Calculated properties

Au1 Rh1 Se3 Sn1 in Cmcm, No. 63 by r2SCAN meta-GGA => average Bader charge of Au -0.20 e, average Bader charge of Rh 0.36 e, average Bader charge of Sn 1.04 e, average Bader charge of Se -0.40 e
VCr2 in I4/mmm by r2SCAN meta-GGA => minimum Cr–Cr interatomic distance 2.53 Å, minimum vanadium–chromium bond distance d$_{min}$ 2.56 Å
B3 Cr1 Ta1 in Cmcm, No. 63 by r2SCAN meta-GGA => calculated E$_{gap}$ with SO coupling 0.00 eV
Al1 C1 Cl4 Cu1 O1 in P$\bar{1}$, No. 2 by r2SCAN+rVV10 => Al quadrupolar coupling magnitude 5.14 MHz, highest nuclear quadrupole resonance frequency of aluminum 1.53 MHz, carbon electric field gradient (V$_{zz}$) -7.56 ×10²¹ V/m², C-site field-gradient asymmetry parameter 0.00, oxygen electric field gradient (V$_{zz}$) -4.32 ×10²¹ V/m², O-site field-gradient asymmetry parameter 0.09